Calculated properties

Mg<sub>2</sub>RhBi (P4/mmm, no. 123) by r2SCAN meta-GGA => per-atom electron population of the occupied Rh(4d) states 9.0, occupied Rh 4d band centre relative to E<sub>F</sub> -1.91 eV, per-atom electron population of the occupied Bi(6s) states 1.9, occupied Bi 6s band centre relative to E<sub>F</sub> -11.05 eV, per-atom electron population of the occupied Bi(6p) states 3.7, occupied Bi 6p band centre relative to E<sub>F</sub> -3.11 eV
LaMgSb<sub>2</sub> (P4/nmm, no. 129) by r2SCAN+rVV10 => reflection dip wavelength λ<sub>dip</sub> 600 nm, reflectance R(λ<sub>dip</sub>) 32 %
AgBiCl<sub>4</sub> (C2/c, no. 15) by HSE06 hybrid DFT => computed minimum direct energy gap 4.21 eV, computed energy gap including spin-orbit interaction 3.10 eV, computed smallest direct gap including spin–orbit coupling (SOC) 3.14 eV
TiMn (Pm-3m) by r2SCAN meta-GGA => Ti local moment -0.80 μB
Mg<sub>2</sub>Zn<sub>2</sub>Al<sub>3</sub> (C2/m, no. 12) by r2SCAN meta-GGA => C44 30.1 GPa, C55 32.8 GPa, C66 29.9 GPa, C15 -7.4 GPa, C25 16.6 GPa, C35 -2.2 GPa
K<sub>2</sub>TlSeS (P2<sub>1</sub>/m, no. 11) by r2SCAN+rVV10 => computed band gap 0.00 eV
Y<sub>8</sub>GeAs<sub>3</sub>Se<sub>4</sub> (R-3m, no. 166) by r2SCAN meta-GGA => mean Y Bader volume 15.9 Å³, mean Ge Bader volume 33.9 Å³, mean As Bader volume 33.3 Å³, mean Se Bader volume 32.8 Å³
Ag2Au9Sb (P4/mmm) by r2SCAN meta-GGA => average QTAIM charge of Ag 0.31 e, average QTAIM charge of Au -0.13 e, average QTAIM charge of Sb 0.59 e